Computed values

Hf1 N2 Zr1 in Pm, monoclinic by DFT (LDA) (remark: doubtful: it includes the strain energy of another functional's geometry) → formation energy -2.18 eV/atom
Cd1 Hg1 Te3 Zn1 in Imm2, orthorhombic, (010)-oriented surface, d_slab = 6.9 Å by HSE06@PBE → theoretical smallest direct gap 1.817 eV